| Compound | Space group | System | Method | Remark | Result | measured |
|---|---|---|---|---|---|---|
| CsK$_2$InCl$_6$ | R3, no. 146 | - | r2SCAN | - | total (electronic + ionic) dielectric constant 6 | - |
| YIr2GeP | I4mm | - | PBEsol | - | computed band gap 0.0 eV | - |
| Sc$_4$Se$_4$TeS | C2/m, no. 12 | - | r2SCAN+rVV10 | - | atomic volume 25 Å^3/atom | - |
| Be$_4$Zn$_3$CdSe$_8$ | P1, no. 1 | - | r2SCAN | - | atomic volume 20 Å^3/atom | - |
| Hf$_3$ZrGe$_4$Sb$_4$ | I4mm, no. 107 | - | r2SCAN | - | lowest q = 0 optical phonon frequency ν$_{opt}$ (minus sign if imaginary) 87.63 1/cm | - |
| Ca$_2$In$_4$Si$_3$Ge | Cm, no. 8 | - | PET-MAD-S 1.6 (machine-learned potential) | - | formation enthalpy -0.2 eV atom⁻¹ | - |
| AgIn$_2$AsS$_2$ | I$\bar{4}$m2, no. 119 | - | r2SCAN+rVV10 | doubtful: the gap is so narrow that the bands may be inverted | hole conductivity effective mass (directional harmonic mean) 0.120 m₀ | - |
| NiGeO3 | R-3 | - | TASK | - | maximum local spin moment 1.698 μ_B | - |
| Zn$_2$LaCu | F$\bar{4}$3m, no. 216 | - | WC | - | mean density of states in a window of roughly ±0.2 eV centred on E$_F$ 0.432 states/eV per atom; mean Fermi velocity ⟨v$_F$⟩ 4.806 10⁵ m/s | - |
| trigonal BaSi2 | P-3m1 | +2.4% uniaxial strain along [0001], other dimensions held | OFR2 | - | computed band gap 0.0 eV | unstrained BaSi2 (orthorhombic): band gap = 1.3 eV (polycrystal, resistivity vs temperature) |
| MgGeN$_2$ (magnesium germanium nitride) | R$\bar{3}$m, no. 166 | under uniaxial strain of -1% in the [11$\bar{2}$0] direction | PBEsol | - | mean ε$_{trans}$ 0.193 % | - |
| Sr$_2$AsCl | R$\bar{3}$m, no. 166 | - | PET-OMat-S (machine-learned potential) | - | formation enthalpy -1.7 eV atom⁻¹ | - |